Calculated properties

(101)-oriented α-cristobalite SiO2 with a single-silanol surface concentration of 4.9 × 10¹⁴ cm⁻², Sr atom (bonded to 10 C, and to 3 O of the surface) of intact adsorbed SrCp2, surface coverage 0.61 nm⁻²; r2SCAN ΔSCF on r2SCAN+rVV10 geometries (remark: not checked against measurements); core-level Sr 3d5/2 binding-energy shift (relative to Sr bonded to 10 C in gaseous SrCp2) -1.36 eV; initial-state part of the Sr 3d5/2 shift (relative to Sr bonded to 10 C in gaseous SrCp2) -0.71 eV; final-state (screening) part of the Sr 3d5/2 shift (relative to Sr bonded to 10 C in gaseous SrCp2) -0.65 eV